DFT results

N on O's site in amorphous InGaZnO4 of low density (5.24 g/cm³), at an O site originally bonded to Ga at 1.80 Å, Ga at 1.87 Å, Zn at 1.95 Å; HISS (remark: a learned potential made the glass; not checked against measurements, and a related check on crystals missed; one site in one model); reaction energy for filling the oxygen vacancy with ½N2 (charge state 0 → -1, Fermi level at the CBM, negative if favorable): -0.23 eV; reaction energy for filling the oxygen vacancy with ½N2 (charge state +2 → -1, Fermi level at the CBM, negative if favorable): -0.47 eV
fluorine incorporated in place of oxygen in the amorphous In2O3 network, on a fourfold-coordinated O site with In neighbors at 2.15, 2.17, 2.20 and 2.33 Å in the defect-free host; DD-PBE0 (remark: a learned potential made the glass; not checked against measurements; one site in one model); reaction energy for filling the oxygen vacancy with ½F2 (charge state 0 → +1, Fermi level at the CBM, negative if favorable): -4.06 eV; reaction energy for filling the oxygen vacancy with ½F2 (charge state +2 → +1, Fermi level at the CBM, negative if favorable): -4.12 eV
one F atom replacing one O atom in amorphous In-Ga-Zn oxide (In:Ga:Zn atomic ratio 1:1:2), O site originally coordinated by Zn (1.97 Å) and three In (2.12, 2.17 and 2.30 Å); DD-PBE0 (remark: a learned potential made the glass; not checked against measurements; one site in one model); reaction energy for filling the oxygen vacancy with ½F2 (charge state 0 → +1, Fermi level at the CBM, negative if favorable): -3.58 eV; reaction energy for filling the oxygen vacancy with ½F2 (charge state +2 → +1, Fermi level at the CBM, negative if favorable): -4.22 eV
substitutional N on the O site in amorphous In-Ga-O (In:Ga = 2:1), on the oxygen site formerly bound to gallium at 1.85 and 2.23 Å and to indium at 2.17 and 2.18 Å; DFT-r2SCAN (remark: a learned potential made the glass; not checked against measurements, and a related check on crystals missed; one site in one model); reaction energy for filling the oxygen vacancy with ½N2 (charge state 0 → -1, Fermi level at the CBM, negative if favorable): 0.22 eV; reaction energy for filling the oxygen vacancy with ½N2 (charge state +2 → -1, Fermi level at the CBM, negative if favorable): 1.27 eV
one N atom replacing one O atom in amorphous In-Ga-Zn oxide (In:Ga:Zn atomic ratio 4:2:3), O site originally coordinated by Zn (1.94 Å) and three In (2.12, 2.24 and 2.28 Å); DFT-r2SCAN (remark: a learned potential made the glass; not checked against measurements, and a related check on crystals missed; one site in one model); reaction energy for filling the oxygen vacancy with ½N2 (charge state 0 → -1, Fermi level at the CBM, negative if favorable): 0.45 eV; reaction energy for filling the oxygen vacancy with ½N2 (charge state +2 → -1, Fermi level at the CBM, negative if favorable): 0.90 eV
one F atom replacing one O atom in amorphous In-Ga-Zn oxide (In:Ga:Zn atomic ratio 1:3:2), O site, first coordination shell in the undefected structure: 2 Ga (1.82, 1.88 Å) + 1 Zn (1.94 Å); HISS (remark: a learned potential made the glass; not checked against measurements; one site in one model); reaction energy for filling the oxygen vacancy with ½F2 (charge state 0 → +1, Fermi level at the CBM, negative if favorable): -3.81 eV; reaction energy for filling the oxygen vacancy with ½F2 (charge state +2 → +1, Fermi level at the CBM, negative if favorable): -6.08 eV
one Cl atom replacing one O atom in amorphous In-Ga-Zn oxide (In:Ga:Zn atomic ratio 5:1:3), first shell of the O site before the defect is introduced: Zn at 1.99 Å, In at 2.05 and 2.09 Å; DFT-r2SCAN (remark: a learned potential made the glass; not checked against measurements; one site in one model); reaction energy for filling the oxygen vacancy with ½Cl2 (charge state 0 → +1, Fermi level at the CBM, negative if favorable): -2.29 eV; reaction energy for filling the oxygen vacancy with ½Cl2 (charge state +2 → +1, Fermi level at the CBM, negative if favorable): -1.84 eV
F on O's site in amorphous In-Ga-Zn oxide (In:Ga:Zn = 1:2:1), at an O site originally bonded to Ga at 1.88 Å, Ga at 1.93 Å, Ga at 1.98 Å; DFT-HSE06 (remark: a learned potential made the glass; not checked against measurements; one site in one model); reaction energy for filling the oxygen vacancy with ½F2 (charge state 0 → +1, Fermi level at the CBM, negative if favorable): -4.78 eV; reaction energy for filling the oxygen vacancy with ½F2 (charge state +2 → +1, Fermi level at the CBM, negative if favorable): -4.27 eV
one F atom replacing one O atom in amorphous In-Ga-Zn oxide (In:Ga:Zn atomic ratio 2:1:3), at an O site originally bonded to Ga at 1.84 Å, Zn at 2.00 Å, Ga at 2.15 Å, In at 2.18 Å; DFT-HSE06 (remark: a learned potential made the glass; not checked against measurements; one site in one model); reaction energy for filling the oxygen vacancy with ½F2 (charge state 0 → +1, Fermi level at the CBM, negative if favorable): -4.35 eV; reaction energy for filling the oxygen vacancy with ½F2 (charge state +2 → +1, Fermi level at the CBM, negative if favorable): -4.14 eV
substitutional F on the O site in amorphous In-Zn-O (In:Zn = 1:3), average over sites; DFT-r2SCAN (remark: a learned potential made the glass; not checked against measurements; the sites that gave a value needn't be typical); reaction energy for filling the oxygen vacancy with ½F2 (charge state 0 → +1, Fermi level at the CBM, negative if favorable): -4.93 eV; reaction energy for filling the oxygen vacancy with ½F2 (charge state +2 → +1, Fermi level at the CBM, negative if favorable): -4.07 eV
fluorine incorporated in place of oxygen in the amorphous Ga2O3 network, 3-fold O site, pre-defect bonds to Ga of 1.79/1.86/1.98 Å; DFT-HSE06 (remark: a learned potential made the glass; not checked against measurements; one site in one model); reaction energy for filling the oxygen vacancy with ½F2 (charge state 0 → +1, Fermi level at the CBM, negative if favorable): -3.18 eV; reaction energy for filling the oxygen vacancy with ½F2 (charge state +2 → +1, Fermi level at the CBM, negative if favorable): -5.87 eV
F on O's site in amorphous In-Ga-Zn oxide (In:Ga:Zn = 3:2:1), mean over sites; DFT-HSE06 (remark: a learned potential made the glass; not checked against measurements); reaction energy for filling the oxygen vacancy with ½F2 (charge state 0 → +1, Fermi level at the CBM, negative if favorable): -4.54 eV; reaction energy for filling the oxygen vacancy with ½F2 (charge state +2 → +1, Fermi level at the CBM, negative if favorable): -4.39 eV
substitutional N on the O site in amorphous In-Zn-O (In:Zn = 5:1), 3-fold O site, pre-defect bonds to In of 2.04/2.07/2.11 Å; HSE06 (relaxed in HSE06) (remark: a learned potential made the glass; not checked against measurements, and a related check on crystals missed; one site in one model); reaction energy for filling the oxygen vacancy with ½N2 (charge state 0 → -1, Fermi level at the CBM, negative if favorable): 1.89 eV; reaction energy for filling the oxygen vacancy with ½N2 (charge state +2 → -1, Fermi level at the CBM, negative if favorable): 2.01 eV
one N atom replacing one O atom in amorphous In-Ga-Zn oxide (In:Ga:Zn atomic ratio 5:1:6), on the oxygen site formerly bound to indium at 2.03 and 2.09 Å and to zinc at 2.05 and 2.44 Å; HSE06 (relaxed in HSE06) (remark: a learned potential made the glass; not checked against measurements, and a related check on crystals missed; one site in one model); reaction energy for filling the oxygen vacancy with ½N2 (charge state 0 → -1, Fermi level at the CBM, negative if favorable): 1.94 eV; reaction energy for filling the oxygen vacancy with ½N2 (charge state +2 → -1, Fermi level at the CBM, negative if favorable): 1.61 eV
substitutional N on the O site in amorphous In-Ga-O (In:Ga = 3:1), on a fourfold-coordinated O site with Ga (1.89, 1.98 Å) and In (2.15, 2.45 Å) neighbors in the defect-free host; HISS (remark: a learned potential made the glass; not checked against measurements, and a related check on crystals missed; one site in one model); reaction energy for filling the oxygen vacancy with ½N2 (charge state 0 → -1, Fermi level at the CBM, negative if favorable): -0.61 eV; reaction energy for filling the oxygen vacancy with ½N2 (charge state +2 → -1, Fermi level at the CBM, negative if favorable): 0.38 eV
one F atom replacing one O atom in amorphous In-Ga-Zn oxide (In:Ga:Zn atomic ratio 3:1:2), on a fourfold-coordinated O site with In neighbors at 2.10, 2.18, 2.21 and 2.27 Å in the defect-free host; HSE06 (relaxed in HSE06) (remark: a learned potential made the glass; not checked against measurements; one site in one model); reaction energy for filling the oxygen vacancy with ½F2 (charge state 0 → +1, Fermi level at the CBM, negative if favorable): -4.85 eV; reaction energy for filling the oxygen vacancy with ½F2 (charge state +2 → +1, Fermi level at the CBM, negative if favorable): -4.52 eV
one N atom replacing one O atom in amorphous In-Ga-Zn oxide (In:Ga:Zn atomic ratio 2:3:1), first shell of the O site before the defect is introduced: Ga at 1.87 Å, In at 2.12 and 2.14 Å; HSE06 (relaxed in HSE06) (remark: a learned potential made the glass; not checked against measurements, and a related check on crystals missed; one site in one model); reaction energy for filling the oxygen vacancy with ½N2 (charge state 0 → -1, Fermi level at the CBM, negative if favorable): 0.77 eV; reaction energy for filling the oxygen vacancy with ½N2 (charge state +2 → -1, Fermi level at the CBM, negative if favorable): 0.45 eV
one N atom replacing one O atom in amorphous In-Ga-Zn oxide (In:Ga:Zn atomic ratio 4:1:1), first shell of the O site before the defect is introduced: Ga at 1.82 Å, In at 2.11 and 2.17 Å; DFT-r2SCAN (remark: a learned potential made the glass; not checked against measurements, and a related check on crystals missed; one site in one model); reaction energy for filling the oxygen vacancy with ½N2 (charge state 0 → -1, Fermi level at the CBM, negative if favorable): 0.87 eV; reaction energy for filling the oxygen vacancy with ½N2 (charge state +2 → -1, Fermi level at the CBM, negative if favorable): 2.15 eV
substitutional N on the O site in amorphous Ga-Zn-O (Ga:Zn = 2:1), 3-fold O site, pre-defect bonds to Ga of 1.84/1.86/1.87 Å; DFT-r2SCAN (remark: a learned potential made the glass; not checked against measurements, and a related check on crystals missed; one site in one model); reaction energy for filling the oxygen vacancy with ½N2 (charge state 0 → -1, Fermi level at the CBM, negative if favorable): -1.26 eV; reaction energy for filling the oxygen vacancy with ½N2 (charge state +2 → -1, Fermi level at the CBM, negative if favorable): -2.58 eV
substitutional N on the O site in amorphous In-Zn-O (In:Zn = 1:1), on the oxygen site formerly bound to zinc at 1.95 and 2.08 Å and to indium at 2.07 and 2.14 Å; DFT-r2SCAN (remark: a learned potential made the glass; not checked against measurements, and a related check on crystals missed; one site in one model); reaction energy for filling the oxygen vacancy with ½N2 (charge state 0 → -1, Fermi level at the CBM, negative if favorable): 0.78 eV; reaction energy for filling the oxygen vacancy with ½N2 (charge state +2 → -1, Fermi level at the CBM, negative if favorable): 1.13 eV
substitutional Cl on the O site in amorphous Ga-Zn-O (Ga:Zn = 1:1), first shell of the O site before the defect is introduced: Ga at 1.79 Å, Zn at 1.90 and 1.95 Å; DFT-HSE06 (remark: a learned potential made the glass; not checked against measurements; one site in one model); reaction energy for filling the oxygen vacancy with ½Cl2 (charge state 0 → +1, Fermi level at the CBM, negative if favorable): -1.15 eV; reaction energy for filling the oxygen vacancy with ½Cl2 (charge state +2 → +1, Fermi level at the CBM, negative if favorable): -2.97 eV
N on O's site in amorphous Ga-Zn oxide (Ga:Zn = 1:5), at an O site originally bonded to Zn at 1.93 Å, Zn at 1.95 Å, Zn at 1.95 Å, Zn at 2.02 Å; HISS (remark: a learned potential made the glass; not checked against measurements, and a related check on crystals missed; one site in one model); reaction energy for filling the oxygen vacancy with ½N2 (charge state 0 → -1, Fermi level at the CBM, negative if favorable): -0.79 eV; reaction energy for filling the oxygen vacancy with ½N2 (charge state +2 → -1, Fermi level at the CBM, negative if favorable): -3.49 eV
one N atom replacing one O atom in amorphous In-Ga-Zn oxide (In:Ga:Zn atomic ratio 2:1:1), first shell of the O site before the defect is introduced: Ga at 1.87 Å, In at 2.10 and 2.25 Å; HISS (remark: a learned potential made the glass; not checked against measurements, and a related check on crystals missed; one site in one model); reaction energy for filling the oxygen vacancy with ½N2 (charge state 0 → -1, Fermi level at the CBM, negative if favorable): -0.25 eV; reaction energy for filling the oxygen vacancy with ½N2 (charge state +2 → -1, Fermi level at the CBM, negative if favorable): -0.56 eV
substitutional F on the O site in amorphous In-Ga-O (In:Ga = 1:2), O site, first coordination shell in the undefected structure: 2 Ga (1.84, 1.88 Å) + 1 In (2.17 Å); DFT-HSE06 (remark: a learned potential made the glass; not checked against measurements; one site in one model); reaction energy for filling the oxygen vacancy with ½F2 (charge state 0 → +1, Fermi level at the CBM, negative if favorable): -4.51 eV; reaction energy for filling the oxygen vacancy with ½F2 (charge state +2 → +1, Fermi level at the CBM, negative if favorable): -3.16 eV